Calculated properties

r2SCAN predicts that the (110) Ge2MoSi4W2 surface (I4mm) (film 4.6 angstroms in thickness) has an E_vac − E_F of 4.5 eV.
HISS gives the (100) B2RuTi2 surface (P4/mbm) (film 5.8 angstroms in thickness) an E_vac − E_F of 3.8 eV.
r2SCAN predicts that the (100) NbRu2Ta2W surface (Cmmm) (film 8.9 angstroms in thickness) has an E_vac − E_F of 4.6 eV.
PBEsol gives the (11-20) surface of TaGe2 (P6222) (6.6 Å film) an E_vac − E_F of 4.3 eV.